Simulation summary

We ran r²SCAN on r²SCAN+rVV10 geometries on an isolated slab with 6 metal-atom layers built from bulk ferroelectric Pca21 ZrO2 in the (001) orientation (polar axis c, in-plane lattice relaxed, with areas as cut, with 1 × (OH⁻ added on the positive face and H⁺ added on the negative face) per 27 Å² cell) (remark: not checked against measurements; sensitive to the arrangement of H) and found that its vacuum level (VL) offset of the +P face with respect to the −P face is 0.00 eV. We ran r²SCAN+rVV10 on a free-standing (001) film of 2 cation layers cut from polar orthorhombic (Pca21) Hf0.5Zr0.5O2 (polar axis c, Hf and Zr in alternate planes, with 2 H2O taken up on each face per 26 Å² cell) (remark: not checked against measurements; it may have no barrier to the lower form; sensitive to the arrangement of H; only metastable) and found that its vacuum level (VL) offset of the +P face with respect to the −P face is -0.33 eV. When an isolated slab with 8 metal-atom layers built from bulk ferroelectric Pca21 HfO2 in the (101) orientation (polar axis c, with 1 H2O taken up on each face per 36 Å² cell) is calculated with LDA on r²SCAN+rVV10 geometries (remark: not checked against measurements; it may have no barrier to the lower form; sensitive to the arrangement of H; only metastable), the vacuum level (VL) offset of the +P face with respect to the −P face is -2.00 eV. We ran r²SCAN+rVV10 on a free-standing (0001) film of 4 cation layers cut from wurtzite (P63mc) AlN (2×2 cell, with 3 × (OH⁻ added on the positive face and H⁺ added on the negative face) per 33 Å² cell) (remark: not checked against measurements; sensitive to the arrangement of H) and found that its vacuum level (VL) offset of the +P face with respect to the −P face is 1.23 eV.